Formula	Symmetry	Case	Functional	Remark	Result
Ta₃VN₅	Cm	-	MACE-MPA-0 (machine-learned potential)	-	formation energy -1.1 eV/atom
NbMoTi2O8	C222	-4.5% biaxial strain in the (001) plane	DFT (PBEsol)	doubtful: the average over energy may be far from the value at the Fermi level itself, and can even change the other way	density of states within about 0.4 eV of the Fermi level 0.436 states/eV per atom
EuCu₂Al	R-3m	-	hybrid DFT (HSE06)	-	theoretical band gap 0.0 eV
ordered PbS₀.₆₂₅Se₀.₃₇₅	C2/m	C2/m order with 38% unlike pairs	hybrid DFT (HSE06)	doubtful: it includes the strain energy of another functional's geometry	energy relative to the Cm order with 42% unlike pairs -0.755 meV/atom
chalcopyrite silver indium selenide	I-42d	+1.6% uniaxial strain along [001]	DFT (r2SCAN)	-	median energy of the optical transitions 4.105 eV; energy relative to the unstrained cell 0.484 meV/atom; uniaxial stress, positive in tension 0.361 GPa
In₂AlN₂P	P3m1	-	PET-OMAD-S (machine-learned potential)	-	volume 17 Å³/atom
ordered Cd₀.₆₂₅Mg₀.₃₇₅S₀.₈₇₅Te₀.₁₂₅	Cm	-	PET-OMat-S (machine-learned potential)	-	volume 26 Å³/atom
ZrTaFe2Ir2Ga2	P-4m2	-	MACE-MPA-0 (machine-learned potential)	-	shear modulus (Hill average) 66.01 GPa; Young's modulus (Hill average) 178.3 GPa; elastic constant C11 314.3 GPa; elastic constant C12 112.6 GPa; elastic constant C13 176.7 GPa; elastic constant C33 227.8 GPa
orthorhombic MgSiN2	Pna21	-	DFT (r2SCAN)	-	volume 11 Å³/atom
Ba2ScNbO6	Amm2	-4.5% biaxial strain in the (010) plane, other dimensions held	DFT (PBEsol)	doubtful	mean electronic relative permittivity 5.417; long-wavelength refractive index (mean over directions) 2.328
V₂GaB	P6₃/mmc	-	DFT (PBEsol)	-	elastic constant C33 293.7 GPa; elastic constant C44 147.1 GPa; Poisson's ratio (Hill average) 0.235; longitudinal speed of sound in a polycrystal 7.134 km/s; transverse speed of sound in a polycrystal 4.198 km/s; elastic Debye temperature 602.5 K
LaFCl2	P63/mmc	-1.6% biaxial strain in the (0001) plane	HSE06+D3	doubtful: two programs disagree under rev-vdW-DF2	theoretical band gap 6.1 eV
VPt2S4Te2	C2/m	-	DFT-LDA	-	theoretical band gap 0.0 eV
Ag₂SnS₂Te	Cmc2₁	+1% uniaxial strain along [100]	AM05	-	energy relative to the unstrained cell 0.338 meV/atom; uniaxial stress, positive in tension 0.385 GPa
Ga5PAs3Sb	Imm2	-	MS-PBEl	-	volume 24 Å³/atom
SiH4	C2/c	at 2 GPa	vdW-DF3-opt1	-	volume 10 Å³/atom